Simulation summary

r2SCAN+rVV10 run on RbAg3HfS4 (P-43m, #215) finished: cell volume per atom = 27.7 Å3/atom